Relaxed structures from a DFT study of As on Si's site next to Hf on Si's site in SiO2 (P3221)

They can include metastable forms and reference structures, such as a clean host or a free molecule. Learned potentials proposed many of the starting structures, and made any amorphous part.

A periodic cell (AsHfO96Si46, charge +1), relaxed in HSE06:
144
Lattice="-12.4556 4.3147 0 -2.4911 -12.9442 0 7.4733 4.3147 10.9336" pbc="T T T"
Si -8.652 -6.36 0.006
Si -3.727 -6.296 0.007
Si -11.182 -2.09 0.013
As -13.745 -6.105 0.135
Si -8.611 2.148 0.093
O -4.657 -10.37 0.647
O -12.163 -5.962 0.646
O -12.151 2.454 0.644
O -2.289 -6.104 0.708
O -4.73 -1.864 0.69
O -9.759 -1.817 0.707
O -7.142 2.358 0.698
O -7.276 -6.071 0.778
O -9.768 -6.842 1.082
O -4.779 -6.81 1.112
O -2.218 -2.552 1.1
O -12.261 -2.548 1.126
O -7.247 -2.521 1.103
O -4.622 1.743 1.103
O -9.67 1.678 1.217
O -2.196 -10.908 1.446
Si -11.14 -6.55 1.842
Si -1.229 -6.583 1.83
Si -8.667 -2.255 1.811
Si -3.647 -2.28 1.811
Si -6.059 1.945 1.809
Si -11.132 1.992 1.823
Si -3.782 -10.757 1.931
Si -6.181 -6.543 1.865
O -1.742 -7.966 2.501
O -11.76 -7.888 2.454
O 0.786 -3.666 2.515
O -9.145 -3.615 2.531
O -6.538 0.592 2.536
O -1.709 0.773 2.522
O -6.648 -7.916 2.567
O -4.121 -3.61 2.59
O -11.029 -5.395 2.942
O -8.533 -1.087 2.913
O -3.514 -1.084 2.889
O 1.415 -1.123 2.905
O -5.963 3.125 2.891
O -3.74 -9.609 3.04
O -1.07 -5.463 2.979
O -6.015 -5.387 2.974
Si -7.608 -8.671 3.622
Si -7.584 0.004 3.618
Si -2.607 0.01 3.635
Si -10.13 4.313 3.617
Si -2.664 -8.579 3.683
Si -0.114 -4.355 3.661
Si -10.055 -4.313 3.656
Si -5.093 -4.28 3.693
O -8.686 -7.634 4.232
O -8.509 1.163 4.25
O 1.395 1.093 4.338
O -3.524 -7.428 4.38
O -10.967 -3.235 4.419
O -6.045 -3.166 4.373
O -1.028 -3.236 4.369
O -3.545 1.083 4.384
O -1.721 -9.336 4.744
O -9.109 -5.07 4.713
O -1.587 -0.676 4.671
O -9.149 3.649 4.709
O 0.858 -5.029 4.76
O -6.74 -0.663 4.813
O -4.208 3.612 4.782
O -4.208 -4.958 4.859
Si -8.71 -6.486 5.365
Si -1.11 -2.018 5.421
Si -8.649 2.281 5.404
Si 1.338 -6.371 5.51
Si -3.69 -6.322 5.535
Si -6.15 -1.996 5.478
Si 1.271 2.25 5.458
Si -3.7 2.254 5.49
O -7.222 -6.382 5.961
O 0.316 -1.764 6.12
O -4.69 -1.652 6.073
O -7.225 2.533 6.117
O -2.269 -6.063 6.24
O -9.693 -1.788 6.235
O -2.28 2.539 6.192
O 2.698 2.521 6.155
O 2.768 -2.524 6.542
O -7.264 6.073 6.526
O -4.742 -6.871 6.637
O 0.243 -6.812 6.607
O -2.178 -2.386 6.562
O -4.764 1.776 6.609
O 0.207 1.779 6.57
O -7.144 -2.458 6.68
Si -6.264 -6.823 7.172
Si -3.636 -2.168 7.182
Si -1.178 -6.553 7.322
Si -8.609 -2.251 7.335
Si 1.349 -2.249 7.261
Si -6.209 2.035 7.263
Si -1.203 2.059 7.294
Si 3.788 2.062 7.256
O -4.161 -3.572 7.759
O -4.223 4.729 7.846
O -6.735 0.655 7.935
O -1.666 -7.919 8.019
O -9.035 -3.651 7.999
O 0.839 -3.608 7.967
O -1.706 0.698 7.993
O 3.308 0.716 7.994
O -6.376 -5.708 8.328
O -1.033 -5.4 8.438
O -3.569 -1.112 8.407
O 1.481 -1.111 8.396
O -1.029 3.2 8.416
O 3.977 3.231 8.352
O 3.934 -5.453 8.526
O -6.14 3.11 8.463
Si 2.445 -8.656 9.088
Hf -5.28 -4.355 9.086
Si -0.072 -4.299 9.108
Si -2.623 -0.007 9.111
Si 2.362 0.035 9.105
Si -7.702 0.115 9.09
Si -5.137 4.212 9.079
Si -0.104 4.308 9.125
O 3.821 -3.081 9.741
O 1.537 -7.522 9.783
O -0.996 -3.203 9.84
O -3.585 1.055 9.843
O 1.387 1.128 9.771
O -6.012 5.382 9.758
O -1.081 5.381 9.831
O -6.421 -2.945 9.897
O 0.873 -5.008 10.209
O -1.677 -0.698 10.219
O -4.195 3.575 10.22
O 0.843 3.641 10.25
O 5.85 3.578 10.213
O 3.277 -0.595 10.28
O -4.136 -5.074 10.431
O -6.745 -0.339 10.398
Si 1.374 -6.372 10.893
Si 6.324 2.198 10.902
Si 1.303 2.252 10.927

A periodic cell (AsHfO96Si46, charge +1), relaxed in DD-r2SCAN (41.7% exact exchange):
144
Lattice="-12.2604 4.2471 0 -2.4521 -12.7414 0 7.3562 4.2471 10.7833" pbc="T T T"
Si -8.517 -6.233 0.008
Si -3.661 -6.168 0.018
Si -11.004 -2.034 0.02
Si -6.069 -1.995 0.002
As -13.523 -5.979 0.14
Si -8.466 2.156 0.096
O -4.555 -10.194 0.621
O -11.955 -5.86 0.634
O -4.619 -1.807 0.649
O -11.923 2.42 0.607
O -7.119 -5.975 0.724
O -2.217 -5.986 0.677
O -9.568 -1.791 0.669
O -6.992 2.338 0.662
O -9.583 -6.724 1.11
O -4.662 -6.702 1.143
O -7.091 -2.475 1.135
O -2.15 -2.511 1.119
O -4.516 1.722 1.137
O -12.037 -2.506 1.153
O -9.48 1.656 1.232
O -2.141 -10.727 1.44
Si -10.966 -6.461 1.831
Si -6.081 -6.461 1.841
Si -1.207 -6.488 1.816
Si -3.586 -2.257 1.788
Si -8.524 -2.243 1.795
Si -10.947 1.944 1.8
Si -5.964 1.897 1.797
Si -3.717 -10.607 1.906
O -1.749 -7.865 2.445
O -11.599 -7.794 2.405
O 0.756 -3.647 2.45
O -6.579 -7.833 2.492
O -9.023 -3.607 2.463
O -4.098 -3.588 2.511
O -6.477 0.546 2.473
O -1.699 0.72 2.451
O -8.434 -1.114 2.926
O -3.482 -1.105 2.898
O 1.365 -1.139 2.904
O -5.91 3.037 2.908
O -3.704 -9.499 3.037
O -1.08 -5.403 2.984
O -10.891 -5.341 2.951
O -5.963 -5.338 2.972
Si -7.525 -8.53 3.579
Si -2.656 -8.44 3.642
Si -0.14 -4.271 3.617
Si -9.928 -4.238 3.615
Si -5.051 -4.21 3.641
Si -7.501 0.002 3.581
Si -2.594 0.02 3.59
Si -10.004 4.249 3.58
O -8.578 -7.464 4.146
O -8.41 1.173 4.179
O -3.515 -7.28 4.297
O -10.821 -3.122 4.317
O -5.981 -3.079 4.29
O -1.039 -3.123 4.266
O -3.52 1.122 4.28
O 1.335 1.111 4.26
O -1.715 -9.143 4.723
O -8.998 -4.941 4.705
O 0.812 -4.89 4.747
O -1.591 -0.604 4.664
O -9.034 3.628 4.689
O -4.163 -4.84 4.816
O -6.652 -0.61 4.789
O -4.171 3.608 4.758
Si -8.567 -6.356 5.302
Si -8.507 2.266 5.344
Si 1.326 -6.234 5.439
Si -1.082 -1.95 5.352
Si -6.043 -1.939 5.412
Si 1.258 2.242 5.395
Si -3.635 2.251 5.415
Si -3.629 -6.196 5.463
O -7.073 -6.276 5.852
O 0.356 -1.728 6.007
O -4.576 -1.623 5.967
O -7.071 2.498 6.008
O 2.7 2.486 6.04
O -2.192 -5.965 6.116
O -9.5 -1.744 6.12
O -2.204 2.512 6.073
O 2.766 -2.479 6.508
O -2.098 -2.347 6.515
O 0.246 1.766 6.535
O -7.105 5.973 6.484
O -4.637 -6.745 6.59
O 0.282 -6.705 6.556
O -6.993 -2.414 6.632
O -4.648 1.747 6.552
Si -6.162 -6.731 7.079
Si -3.565 -2.159 7.089
Si -1.153 -6.472 7.222
Si -8.466 -2.218 7.243
Si 1.332 -2.228 7.174
Si -6.098 1.988 7.168
Si -1.183 2.017 7.203
Si 3.738 2.01 7.165
O -4.104 -3.564 7.61
O -4.173 4.621 7.718
O 0.795 -3.585 7.833
O -6.644 0.616 7.807
O -1.717 0.657 7.849
O -1.67 -7.836 7.87
O -8.92 -3.612 7.87
O 3.226 0.668 7.856
O -6.323 -5.651 8.244
O -3.542 -1.139 8.332
O 1.416 -1.122 8.328
O -1.06 3.124 8.349
O 3.888 3.149 8.281
O -1.048 -5.354 8.361
O 3.844 -5.378 8.44
O -6.063 3.033 8.379
Si 2.378 -8.511 8.974
Hf -5.228 -4.284 8.959
Si -0.11 -4.228 8.988
Si -2.619 -0.004 8.988
Si 2.289 0.041 8.989
Si -7.603 0.124 8.972
Si -5.081 4.152 8.961
Si -0.141 4.252 9.004
O 1.48 -7.364 9.629
O 3.742 -2.989 9.59
O 1.338 1.161 9.613
O -5.949 5.333 9.596
O -1.027 -3.113 9.669
O -6.333 -2.85 9.745
O -3.57 1.077 9.676
O -1.089 5.363 9.661
O 0.823 -4.885 10.115
O -1.681 -0.639 10.119
O -4.152 3.564 10.122
O 5.74 3.567 10.112
O 3.192 -0.543 10.18
O 0.79 3.634 10.152
O -4.091 -4.934 10.337
O -6.659 -0.298 10.28
Si 1.352 -6.243 10.756
Si 6.233 2.187 10.755
